Compound, Symmetry, Theory, Result
Ho2C2Te, C2/m, r2SCAN, shear modulus 42 GPa; Young's modulus 108 GPa
tetragonal Mo5Ge3, I4/mcm, r2SCAN, magnetic moment 0.00 μB per atom
hexagonal AlBaGe, P-6m2, r2SCAN, D_calc 4.61 g/cm3; energy relative to the most stable decomposition products -23 meV atom⁻¹; atomisation energy per atom 3.74 eV/atom; density of states at the Fermi level 0.46 per eV per atom
CsCl-type IrZr(110) surface, -, r2SCAN, E_surf 1.36 J m⁻²
orthorhombic CdHgTeS, I2_12_12_1, r2SCAN+rVV10, D_calc 6.62 g/cm3; energy relative to the most stable decomposition products 78 meV atom⁻¹; atomisation energy per atom 2.31 eV/atom
rhombohedral Zr4MgN5, R-3m, r2SCAN, magnetic moment 0.00 μB per atom
tetragonal Pt2Sc, I4_1/amd, r2SCAN, magnetic moment 0.00 μB per atom
triclinic Ni5Li3O10, P1, r2SCANh, site magnetic moment (max.) 1.67 μB; saturation magnetic polarisation Js 0.00 T; E(lowest non-FM order) − E(FM) -2 meV per magnetic atom
monoclinic BiBaBS4(401) surface, C2/m, r2SCAN, E_surf 0.20 J m⁻²
orthorhombic Cu4YSi2, Cmmm, r2SCAN, "r2SCAN resistivity of a square wire of width 8 nm at 300 K, including any spin-orbit correction 16.9 micro-ohm cm; electron Drude lifetime τD at T = 300 K from r2SCAN, with spin–orbit correction if any 15.0 fs; ρph(77 K) from Ziman's formula (r2SCAN, with any SOC correction) 1.32 micro-ohm cm; plasma frequency (r2SCAN, with any SOC correction) 6.12 eV; d ln ρe-ph/dT at T = 300 K (r2SCAN, SOC-corrected where applicable) 0.374 % per K; maximum-to-minimum directional resistivity ratio 1.35"
Cu2CdIn2Se5, Cm, HSE06, calculated band-gap energy 0.57 eV
tetragonal NiCaN, P4_2/mmc, r2SCAN+DMFT at 600 K with no U on the anions, "DMFT optical spectral weight below 0.5 eV relative to band theory 84 %; light transmittance τv (metal film, thickness 10 nm, DMFT) 68 %; DMFT solar absorptance of a flat surface 58.6 %; α(5000 nm) from DMFT 36.0 per μm; 5000 nm optical reflectivity within DMFT 77 %; band gap in the paramagnetic state (DMFT optics) 0.0 eV"